Computed values

DFT-PBEsol run on BaZrO2Se (P4/mmm, no. 123), at 2.5 GPa finished: V/N = 18.8 Å³/atom
PET-OMat-S (machine-learned potential) run on Ga3AlSb4 (Cc, no. 9) finished: total-energy difference E − E(ordered Pm) = 0.032 meV per atom
DFT-r2SCAN run on Cr3CoS4Br4, two-dimensional (2D) nanosheet finished: net magnetization = 0.75 μB/atom
mBJ run on lanthanum niobate (Cmmm, no. 65), on the lattice of YNbO4 finished: orientationally averaged effective hole mass (harmonic average) = 1.354 m0
PET-OMat-S+D3(BJ) (machine-learned potential) run on SnPtS4 (P3m1, no. 156) finished: minimum optical phonon frequency ω_min at the Γ point (imaginary modes negative) = 19.78 cm⁻¹
DFT-PBEsol run on Sn2STe (C2/m, no. 12), on the lattice of Pb2STe finished: avg. NN distance rNN = 2.871 angstrom, mean distance between the tin site and the 6 closest atoms = 3.098 angstrom
MACE-MPA-0 (machine-learned potential) run on W4Mn (R-3m), at 4.5 GPa finished: V/N = 15.2 Å³/atom
MACE-MPA-0 (machine-learned potential) run on BaSrRu2O6 (P4/mmm, no. 123), -1.5% biaxial strain in the (100) plane, other dimensions held finished: energy relative to the unstrained structure = 6.979 meV per atom, mean in-plane stress σ∥ (positive = tensile) = -5.987 GPa
DFT-PBE run on Ni6SbTe2 (I4mm, no. 107), +3.38% shear strain between [001] and [100] finished: calculated band gap = 0.00 eV
DFT-PBE run on Sc5Al2N7 (R-3m), +1% uniaxial strain along [0001] finished: orientationally averaged effective hole mass (harmonic average) = 0.418 m0, energy relative to the unstrained structure = 1.353 meV per atom, axial stress under uniaxial loading (tensile positive) = 4.276 GPa
PET-OMat-S (machine-learned potential) run on CsYCr2O6 (P4/mmm, no. 123) finished: minimum optical phonon frequency ω_min at the Γ point (imaginary modes negative) = -130.6 cm⁻¹
DFT (LDA) run on epsilon-dititanium nitride (P42/mnm, no. 136), +3% uniaxial strain along [100] finished: mean density of states in a window of roughly ±0.2 eV centred on EF = 0.479 states/eV per atom, energy relative to the unstrained structure = 6.724 meV per atom, axial stress under uniaxial loading (tensile positive) = 6.132 GPa
r2SCAN+rVV10 run on Co2PtNi2 (R-3m), +1.6% biaxial strain in the (0001) plane finished: calculated band gap = 0.00 eV
DFT-PBEsol run on CrNbCSi (R3m) finished: mean density of states in a window of roughly ±0.2 eV centred on EF = 0.910 states/eV per atom, avg. Fermi velocity vF = 2.634 10⁵ m/s, electron spin polarization in an energy window around EF = -11.98 %, maximum spin magnetic moment on a single atom = 0.350 Bohr magnetons
HSE06@PBE run on Li2TaNbS6 (R3), +2% biaxial strain in the (0001) plane finished: calculated band gap = 1.85 eV
DFT-PBE run on SrMgFeH6 (F-43m, no. 216) finished: electron effective mass = 0.94 m0
HSE06@PBE run on cubic aluminum phosphide finished: calculated band gap = 2.31 eV [experiment: band gap = 2.45 eV (zincblende, 298 K, indirect)]
DFT-r2SCAN run on Sn2FeNbO6 (P4/mmm, no. 123) finished: mean density of states in a window of roughly ±0.2 eV centred on EF = 0.107 states/eV per atom, electron spin polarization in an energy window around EF = -27.04 %, maximum spin magnetic moment on a single atom = 4.029 Bohr magnetons
DFT-PBEsol run on HfZrO4 (Cmmm), +1.5% biaxial strain in the (001) plane finished: unit-cell parameter a = 6.930 angstrom, b lattice parameter = 6.945 angstrom, lattice parameter c = 3.191 angstrom, ρ = 7.218 g/cc, avg. NN distance rNN = 2.091 angstrom, smallest first-neighbour distance of hafnium = 2.085 angstrom
DFT-PBE run on PtNiGeSi (Pmc21, no. 26) finished: V/N = 14.7 Å³/atom
RPBE run on cubic zirconium dioxide finished: electron effective mass = 0.81 m0
SevenNet-0+D3(BJ) (machine-learned potential) run on 1T-tin diselenide (P-3m1, no. 164), +1.5% uniaxial strain along [1-100] (remark: without LO-TO splitting) finished: highest optical phonon frequency at Γ = 194 cm⁻¹
SevenNet-0 (machine-learned potential) run on MoSi2C3 (P3m1) finished: E_f = -0.01 eV atom⁻¹
DFT-r2SCAN run on RbCoRe2O8 (P-3m1, no. 164) finished: maximum spin magnetic moment on a single atom = 2.190 Bohr magnetons
WC run on TiPt3Si4 (Pm, no. 6), at 6 GPa finished: mean density of states in a window of roughly ±0.2 eV centred on EF = 0.565 states/eV per atom
DFT-HSE06 run on ScAsSe2Te, two-dimensional (2D) nanosheet (remark: doubtful) finished: electron affinity χ = 4.91 eV
GW (G₀W₀@PBEsol) run on α-magnesium antimonide finished: calculated smallest valence-to-conduction band gap at the same k-point = 1.647 eV
rVV10 run on Pb2BiTaO6 (Pmm2, no. 25) finished: E_f = -1.86 eV atom⁻¹
DFT-PBEsol run on scandium oxysulfide (P63/mmc, no. 194) finished: unit-cell parameter a = 3.509 angstrom, lattice parameter c = 12.46 angstrom, ρ = 3.849 g/cc, avg. NN distance rNN = 2.212 angstrom, smallest first-neighbour distance of scandium = 2.091 angstrom, maximum first-shell bond length around scandium = 2.151 angstrom [experiment: a = 3.527 Å (hexagonal)]
DFT-PBEsol run on Ga2Al2AsSb3 (R3m, no. 160) (remark: doubtful: the gap is so narrow that the bands may be inverted) finished: orientationally averaged effective hole mass (harmonic average) = 0.090 m0
HSE06@PBE run on MgBe2N2 (P-3m1, no. 164) finished: calculated smallest valence-to-conduction band gap at the same k-point = 6.860 eV
DFT (LDA) run on HfCrN2 (P-6m2, no. 187) (remark: doubtful) finished: avg. Fermi velocity vF = 2.825 10⁵ m/s